DFT results

GaB4As2P2Sb in P1, #1 / PBEsol / εs 11.9
FrMgI3 (francium magnesium iodide) in P63/mmc, #194 / OFR2 / average volume per atom 40.0 Å3/atom
TaSnSSe3 in P3m1, #156 / vdW-DF-cx / average DOS within approximately ±0.2 eV of the Fermi level 0.605 states/eV per atom
La4Lu2O9 (lanthanum lutetium oxide) in P3m1, #156 / r²SCAN / computed Eg (direct) 4.264 eV
Zr-Rh-Ga compound ZrRh2Ga in I4/mmm, #139 / HSE06 / Debye temperature ΘD from the average sound velocity 382.7 K
Ti-Pt compound TiPt2 in Immm, #71 / TM / average DOS within approximately ±0.2 eV of the Fermi level 0.631 states/eV per atom / average Fermi velocity 4.334 10⁵ m/s
Ag2CdSiTe4 in I-42m, #121, on the lattice of Ag2ZnSiTe4 / PBEsol / computed band-gap energy 0.38 eV
Ir4Ga3Si (iridium gallium silicide) in P4/mmm, #123 / PET-OMat-S (machine-learned potential) / stiffness matrix element C11 396.8 GPa / stiffness matrix element C12 87.07 GPa / stiffness matrix element C13 165.4 GPa / stiffness matrix element C33 276.2 GPa / stiffness matrix element C44 -62.38 GPa
BaSrZnSb2 (barium strontium zinc antimonide) in Cmc21, #36 / r²SCAN (remark: without LO-TO splitting) / ω_max(Γ) 159 cm⁻¹
ThCr2Si2-type SrCo2Si2 in I4/mmm / PBEsol / average DOS within approximately ±0.2 eV of the Fermi level 0.445 states/eV per atom / free-carrier plasma energy averaged over all directions 3.716 eV / intraband plasma energy for polarisation parallel to the basal plane 3.344 eV / unscreened plasma frequency along c 4.367 eV / directionally averaged resistivity–mean free path product 17.79 10⁻¹⁶ Ω m² / basal-plane ρλ 19.38 10⁻¹⁶ Ω m²
Mg5S3SeTe in Imm2, #44 / PET-OMAD-S (machine-learned potential) / average volume per atom 25.2 Å3/atom
RbCrS2 in R3m / revTPSS / largest local spin magnetic moment μ_spin 2.999 μ_B